formula  symmetry  case  method  result
Cu3PSe2S2  Pmn21  Mn on P's site  the study of a defect (r2SCAN, along one configuration coordinate)  width of the defect's emission band at half its height, at 300 K 0.15 eV
tetragonal Tl2NbOF5  I4mm, no. 107  -  HSE06+D3  net moment 0.00 μB/atom
triclinic rubidium bichromate  P-1, no. 2  -  DFT-r2SCAN  net moment 0.00 μB/atom
monoclinic Ga15CrSi16O48  Cm, no. 8  -  DFT-r2SCAN  volume 11.4 Å³/atom